Simulation summary

Ag solute at the Σ13(431)[-111] symmetric tilt grain boundary of fcc Cu, GB solute coverage = 1.02 atoms nm⁻² by r2SCAN (remark: this method missed its lab check) => segregation energy at the most stable site, relative to the most stable site in bulk Cu (negative = bound) -0.64 eV